DFT results

Q: What does DFT (r2SCAN) give for the H interstitial in monoclinic Y4Pt2GeAs (Pm)?
A: The E_bind (single H interstitial) is 0.44 eV, the volume change on inserting one H atom is -0.1 Å^3 and the difference in total cell magnetic moment (with minus without one interstitial H atom) is 0.00 Bohr magnetons.

Q: What does DFT (r2SCAN) give for interstitial H in Ti4GaN2 (Cmcm)?
A: The E_bind (single H interstitial) is 0.50 eV, the volume change on inserting one H atom is 1.7 Å^3 and the difference in total cell magnetic moment (with minus without one interstitial H atom) is 0.00 Bohr magnetons.

Task: estimate the DFT (r2SCAN) result for interstitial H in W5N6 (P63/mcm).
Answer: E_bind (single H interstitial) -1.49 eV, volume change on inserting one H atom 2.0 Å^3 and difference in total cell magnetic moment (with minus without one interstitial H atom) 0.00 Bohr magnetons

Q: What does DFT (r2SCAN) give for the H interstitial in orthorhombic LaMg2Pd (Cmcm) (remark: in a cell of 16 atoms)?
A: The E_bind (single H interstitial) is 0.39 eV and the volume change on inserting one H atom is 1.8 Å^3.

Task: estimate the DFT (r2SCAN) result for interstitial H in TbPdIn (P-62m) (remark: 4f moments left out).
Answer: E_bind (single H interstitial) 0.41 eV, volume change on inserting one H atom 3.7 Å^3 and difference in total cell magnetic moment (with minus without one interstitial H atom) 0.00 Bohr magnetons

Task: estimate the r2SCAN+rVV10 result for interstitial H in In3Te2 (R-3m).
Answer: E_bind (single H interstitial) -0.75 eV, volume change on inserting one H atom 15.6 Å^3 and difference in total cell magnetic moment (with minus without one interstitial H atom) 0.00 Bohr magnetons

Q: What does r2SCAN+rVV10 give for the H interstitial in trigonal HgBiAs (P3m1)?
A: The E_bind (single H interstitial) is -0.64 eV, the volume change on inserting one H atom is 6.7 Å^3 and the difference in total cell magnetic moment (with minus without one interstitial H atom) is 0.00 Bohr magnetons.

Q: What does DFT (r2SCAN) give for the H interstitial in orthorhombic Sc3ZnGa2 (Cmcm)?
A: The E_bind (single H interstitial) is 0.75 eV, the volume change on inserting one H atom is 0.2 Å^3 and the difference in total cell magnetic moment (with minus without one interstitial H atom) is -0.64 Bohr magnetons.

Q: What does DFT (r2SCAN) give for interstitial H in ErIrP (Pnma) (remark: 4f moments left out)?
A: The E_bind (single H interstitial) is -0.22 eV, the volume change on inserting one H atom is 2.8 Å^3 and the difference in total cell magnetic moment (with minus without one interstitial H atom) is 0.00 Bohr magnetons.

Q: What does DFT (r2SCAN) give for the H interstitial in tetragonal GdZrP (I4/mmm)?
A: The E_bind (single H interstitial) is 0.74 eV, the volume change on inserting one H atom is 3.2 Å^3 and the difference in total cell magnetic moment (with minus without one interstitial H atom) is 0.24 Bohr magnetons.

Q: What does r2SCAN+rVV10 give for the H interstitial in cubic CdZn3Te4 (P-43m)?
A: The E_bind (single H interstitial) is -1.90 eV, the volume change on inserting one H atom is 14.8 Å^3 and the difference in total cell magnetic moment (with minus without one interstitial H atom) is 1 Bohr magnetons.

Q: What does DFT (r2SCAN) give for the H interstitial in tetragonal Gd2Mo3O12 (P-421m)?
A: The E_bind (single H interstitial) is -0.77 eV, the volume change on inserting one H atom is -10.5 Å^3 and the difference in total cell magnetic moment (with minus without one interstitial H atom) is 1 Bohr magnetons.

Task: estimate the DFT (r2SCAN) result for the H interstitial in tetragonal Nb3Si (I-4).
Answer: E_bind (single H interstitial) 0.55 eV, volume change on inserting one H atom 2.8 Å^3 and difference in total cell magnetic moment (with minus without one interstitial H atom) 0.00 Bohr magnetons

Task: estimate the DFT (r2SCAN) result for the H interstitial in β-FeSi2.
Answer: E_bind (single H interstitial) -0.78 eV, volume change on inserting one H atom 2.3 Å^3 and difference in total cell magnetic moment (with minus without one interstitial H atom) 1 Bohr magnetons